Computed values

WC (P-6m2), free-standing 1.26 nm thick (10-10) film, 10 atomic layers, unlike faces with the top one C-terminated, in a competing spin state with moments of up to 0.2 μB that sum to 0.11 μB by r2SCAN meta-GGA (remark: magnetic here, unlike the bulk, perhaps spuriously; functionals differ widely on its moments) -> relative energy per 10-atom cell (above its spin state with moments of up to 0.2 μB that sum to 0.21 μB) -0.001 eV
gaseous ReO3F⁻, doublet, anion of: fluorotrioxorhenium by ωB97X-D3(BJ) -> largest O-Re-O angle 122 degrees
O-covered Mo(110) (0.50 ML, threefold sites, 2×1), surface Mo atom (bonded to O and 10 Mo, and to O of the adsorbate; 1.1 Å below the adsorbate-free surface's top heavy atom; one of 2 alike) beside intact adsorbed Hf(OMe)4, coverage 0.89 per nm² by PBEsol ΔSCF on r2SCAN+rVV10 geometries (remark: its lab check passed, but had no case like this) -> core-level Mo 3d5/2 binding energy (from the Fermi level, calibrated to one measured line) 228.12 eV, core-level Mo 3d5/2 binding-energy shift (relative to the substrate's own line) 0.22 eV
the intermediate in the aqueous cleavage of the Ge-Ge bond of GeH2(GeH3)-GeH3 (a cluster model of germanium) by water (helped by F⁻), 3 further explicit waters, etchant at 1 mol/L, direct path with no adduct; at this point: with the bond broken and a new group on the center by ωB97M-V/SMD//B3LYP-D4 -> intrinsic atomic orbital charge on the central Ge 0.69 e, intrinsic atomic orbital charge on the leaving Ge -0.40 e, Ge-O Wiberg bond order (new bond) 0.72
amorphous Ga-Zn-O with Ga:Zn = 2:1, O atom (bonded to 2 Ga and 1 Zn; 3.53 Å from the defect) at an O vacancy holding two H (charge +2; as one H on metal and a hydroxyl; the missing O was bonded to 3 Ga; nearest metals Ga at 1.6 Å, Ga at 2.0 Å, Ga at 2.7 Å, Ga at 3.4 Å and Ga at 3.4 Å) by r2SCAN meta-GGA (remark: such values missed their lab check; a learned potential made the glass; includes a lasting rearrangement of the glass) -> quadrupole coupling C_Q of ¹⁷O 4.55 MHz, field-gradient asymmetry η 0.70
dissociative (e,2e) reaction of gas-phase HONO leading to neutral NO2 and the H⁺ ion, parent molecule: nitrous acid by PBE0-D3(BJ)//ωB97X-D3(BJ) -> thermochemical threshold energy at 0 K 16.67 eV
4H-silicon carbide, carbon–silicon divacancy, 4H polytype, charge +1, spin 3/2, on the hexagonal site of C and the hexagonal site of Si, about C3v symmetry, nucleus: Si with 3 C at 1.86 to 1.87 Å, 3.27 Å from the atom with the most spin, mean of 3 alike by HSE06 hybrid DFT (remark: a state with opposed spins is lower; not HSE06's ground state; the isotropic part lacks core polarization) -> principal ²⁹Si hyperfine value (smallest in size) -0.62 MHz, principal ²⁹Si hyperfine value (middle in size) -0.94 MHz, principal ²⁹Si hyperfine value (largest in size) -1.89 MHz
bare W(110) versus hydroxylated wurtzite ZnO(0001), with 5.6 bridging OH per nm², initial uptake of tetrakis(dimethylamido)hafnium after the inhibitor (dimethylamino)trimethylsilane (100 Pa; a full layer wherever it stays), precursor at 10 Pa by transition-state theory on optB88-vdW//r2SCAN+rVV10 (no better than guessing on published processes) (remark: r2SCAN+rVV10 missed its lab check on sticking probabilities; first steps on ideal surfaces, not a film's selectivity; this approach missed its lab check on selectivity; uptake on W(110) may be too high) -> log10 of the uptake rate on W(110) over that on ZnO (350 °C) -10.9
low-density amorphous InGaZnO4 (5.53 g/cm³), O atom (bonded to 2 In and 1 Ga at 1.84 to 2.15 Å), defect-free, quenched sample 2 by r2SCAN with semicore states (remark: such values missed their lab check; a learned potential made the glass) -> quadrupole coupling C_Q of ¹⁷O 5.20 MHz
Ni_6 cluster on uncovered β-Si3N4(0001), unreacted with the surface by r2SCAN+rVV10 (remark: this method missed its lab check; the surface is metastable, as it has a lower form) -> energy of the heaped or upright form less the flat-lying form 0.75 eV
(101) surface of α-cristobalite SiO2 with a single-silanol density of 4.9 nm⁻², etch step (*O)3SiBr + HF(g) → (*O)3SiF + HBr(g) (HF replacing Br), 1.63 nm² cell by r2SCAN+rVV10 -> highest occupied level of the slab (after the step, with any gaseous product gone, relative to vacuum) -8.21 eV, lowest unoccupied level of the slab (after the step, with any gaseous product gone, relative to vacuum) -1.52 eV, change in the cell's outward dipole (after the step, with any gaseous product gone, from the surface before the step) 0.06 e Å
bare RuAl (110) substrate, Cl atom (in Cl3OW; bonded to W) of reacted WOCl4 (split into Cl3OW (on Al and Ru) and Cl (on Al and Ru)), coverage 1.00 per nm² by PBEsol ΔSCF on r2SCAN+rVV10 geometries (remark: its lab check passed, but had no case like this; other products may be lower) -> core-level Cl 2p3/2 binding energy (from the Fermi level, calibrated to one measured line) 198.63 eV
Si(111) whose top-layer Si atoms each carry one H, etch step (*Si)SiI3 + I(g) → *Si• + SiI4(g) (I• breaking the last Si-Si back bond), 1.15 nm² cell by RPBE//r2SCAN+rVV10 (remark: not checked against measurements; without the halogen atom's spin-orbit coupling) -> adsorption energy before reaction (negative if bound) -0.25 eV, reaction energy (from the separated reactants to the separated products) -1.04 eV
gas-phase dissociative electron attachment e⁻ + SiMe2(OSiMe3) → SiMe2 + OSiMe3⁻ by r2SCAN-D4//ωB97X-D3(BJ) (remark: not checked against measurements) -> thermochemical threshold energy at 0 K 1.90 eV
germanium, copper interstitial defect, charge +1, no free-carrier scattering, 1e20 defects/cm³ by HSE06 (partly with r2SCAN force constants) + T-matrix and Boltzmann transport (remark: the same calculation in r2SCAN missed its lab check on dopants that give free carriers; rough, as an atom is too loosely held to be harmonic; rough, as it relaxed to another structure than r2SCAN's; that move may be an artifact of one k-point) -> lattice thermal conductivity at 200 K 53.7 W/(m K), lattice thermal conductivity at 400 K 30.0 W/(m K), lattice thermal conductivity at 600 K 21.1 W/(m K)
wurtzite-structured ZnO(10-10) with no adsorbates, reaction HfCl3* → HfCl2* + Cl* (further dissociation; following HfCl4 → HfCl3* + Cl*; the grafted Hf is bonded to three O of the surface), 1.34 nm² cell by r2SCAN+rVV10 (remark: not checked against measurements) -> reaction energy -0.42 eV, reaction energy (to the product, at the best site found) -1.83 eV